gas-phase oxidative addition of GeH4 to Rh(Me-amd)(CO)2 to give RhH(Me-amd)(GeH3)(CO)2, Me-amd: N,N'-dimethylacetamidinate / r²SCAN-D4//ωB97X-D3(BJ) (remark: the same calculation in ωB97M-V missed its lab check on transition metals' reaction enthalpies) / reaction enthalpy at 298 K: -17.7 kJ/mol